the gas-phase dissociative electron attachment e⁻ + BH2F → BH2 + F⁻ | CCSD(T)//ωB97X-D3(BJ) (remark: not checked against measurements) | thermochemical threshold E_th(0 K): 3.92 eV
the gas-phase dissociative ionization e⁻ + MoH2Cl4 → MoHCl4 + H⁺ + 2 e⁻ | PBE0-D3(BJ)//ωB97X-D3(BJ) (remark: not checked against measurements; the neutral has a lower form) | thermochemical threshold E_th(0 K): 15.04 eV
gas-phase ion-pair formation e⁻ + Mo(OMe) → Mo⁺ + OCH3⁻ + e⁻ | CCSD(T)//ωB97X-D3(BJ) (remark: not checked against measurements) | thermochemical threshold E_th(0 K): 8.61 eV
gas-phase dissociative electron attachment e⁻ + GeF4(PMe3) → GeF4⁻ + PMe3 | r2SCAN-D4//ωB97X-D3(BJ) (remark: not checked against measurements) | thermochemical threshold E_th(0 K): -0.57 eV
dissociative electron attachment to gas-phase AlH₂(SH) yielding H⁻ and AlH(SH) | B2GP-PLYP-D3(BJ)//ωB97X-D3(BJ) (remark: not checked against measurements) | thermochemical threshold E_th(0 K): 2.96 eV
dissociative electron capture by gaseous Ga(O)H to give GaH⁻ and atomic oxygen | PBE0-D3(BJ)//ωB97X-D3(BJ) (remark: not checked against measurements) | thermochemical threshold E_th(0 K): 3.99 eV
the gas-phase dissociative electron attachment e⁻ + VO(OH)2 → VO(OH) + OH⁻ | B2GP-PLYP-D3(BJ)//ωB97X-D3(BJ) (remark: not checked against measurements) | thermochemical threshold E_th(0 K): 3.14 eV
gas-phase DI channel e⁻ + CrOCl₄ → 2e⁻ + CrCl₄⁺ + O | r2SCAN-D4//ωB97X-D3(BJ) (remark: not checked against measurements) | thermochemical threshold E_th(0 K): 12.35 eV